First-principles data

Q: What does r²SCAN+rVV10 give for ordered Rb0.5Na0.5BCl4 (space group R-3m, No. 166)?
A: The average Bader volume of Rb is 29.4 Å^3, the average Bader volume of Na is 10.3 Å^3, the average Bader volume of B is 2.4 Å^3 and the average Bader volume of Cl is 29.8 Å^3.

Task: estimate the DFT (r2SCAN) result for AgAuAl (space group I4mm).
Answer: average Bader volume of Ag 18.2 Å^3, average Bader volume of Au 22.9 Å^3 and average Bader volume of Al 8.1 Å^3

Task: estimate the DFT (r2SCAN) result for ordered In3.5Ga1.5Sn (space group P2/m, No. 10).
Answer: average Bader volume of In 28.6 Å^3, average Bader volume of Ga 21.5 Å^3 and average Bader volume of Sn 27.9 Å^3

Q: What does r²SCAN+rVV10 give for Ca2RhP (space group R3m, No. 160)?
A: The average Bader volume of Ca is 26.9 Å^3, the average Bader volume of Rh is 27.7 Å^3 and the average Bader volume of P is 24.2 Å^3.

Task: estimate the DFT (r2SCAN) result for Y3PtGe2 (space group Pnma, No. 62).
Answer: average Bader volume of Y 17.2 Å^3, average Bader volume of Pt 27.4 Å^3 and average Bader volume of Ge 30.8 Å^3

Q: What does DFT (r2SCAN) give for LaNiSn3 (space group I4mm, No. 107)?
A: The average Bader volume of La is 24.4 Å^3, the average Bader volume of Ni is 16.5 Å^3 and the average Bader volume of Sn is 26.5 Å^3.

Task: estimate the DFT (r2SCAN) result for Mg3RhIr2In3 (space group P-62m).
Answer: average Bader volume of Mg 5.8 Å^3, average Bader volume of Rh 22.5 Å^3, average Bader volume of Ir 29.5 Å^3 and average Bader volume of In 20.2 Å^3

Q: What does DFT (r2SCAN) give for TmCoGe2 (space group Cmcm, No. 63)?
A: The average Bader volume of Tm is 15.6 Å^3, the average Bader volume of Co is 14.0 Å^3 and the average Bader volume of Ge is 19.3 Å^3.

Q: What does DFT (r2SCAN) give for Y3Pd7 (space group C2/m, No. 12)?
A: The average Bader volume of Y is 13.7 Å^3 and the average Bader volume of Pd is 19.9 Å^3.

Q: What does DFT (r2SCAN) give for WPd6Zn (space group P4/mmm, No. 123)?
A: The average Bader volume of W is 13.7 Å^3, the average Bader volume of Pd is 15.4 Å^3 and the average Bader volume of Zn is 11.7 Å^3.

Q: What does DFT (r2SCAN) give for PdPt3Cu2 (space group Fddd, No. 70)?
A: The average Bader volume of Pd is 14.7 Å^3, the average Bader volume of Pt is 16.3 Å^3 and the average Bader volume of Cu is 10.6 Å^3.

Task: estimate the DFT (r2SCAN) result for Bi3InO6 (space group R-3, No. 148).
Answer: average Bader volume of Bi 20.4 Å^3, average Bader volume of In 11.7 Å^3 and average Bader volume of O 15.4 Å^3

Task: estimate the DFT (r2SCAN) result for ScMgZn (space group P63/mmc, No. 194).
Answer: average Bader volume of Sc 13.4 Å^3, average Bader volume of Mg 7.7 Å^3 and average Bader volume of Zn 36.6 Å^3

Q: What does DFT (r2SCAN) give for Sr3Pt8Au (space group R3m, No. 160)?
A: The average Bader volume of Sr is 16.1 Å^3, the average Bader volume of Pt is 20.0 Å^3 and the average Bader volume of Au is 21.5 Å^3.

Task: estimate the DFT (r2SCAN) result for Ca5LaIn4 (space group P4/mmm, No. 123).
Answer: average Bader volume of Ca 16.6 Å^3, average Bader volume of La 55.6 Å^3 and average Bader volume of In 42.6 Å^3

Q: What does DFT (r2SCAN) give for La2Ru12P7 (space group P-6)?
A: The average Bader volume of La is 18.5 Å^3, the average Bader volume of Ru is 14.8 Å^3 and the average Bader volume of P is 13.2 Å^3.